Compound & System & Method & Remark & Ni 2p3/2 XPS peak position on a Fermi-referenced binding-energy scale calibrated with one measured line [eV] \\
\hline
clean NiSi(010) slab (Miller indices referred to the Pnma cell with b shortest) & surface Ni atom (bonded to 4 Si, and to Cl of the adsorbate; 0.1 Å above the adsorbate-free surface's top heavy atom) beside reacted SiCl4 (split into Cl3Si (on Ni and Si) and Cl (on Si)), adsorbed at an areal density of 0.89/nm² & RPBE ΔSCF on r²SCAN+rVV10 geometries & its lab check passed, but had no case like this; the thin slab distorts; the surface is metastable, as it has a lower form; its calibration, in a metal, may not carry over; other products may be lower & 852.81 \\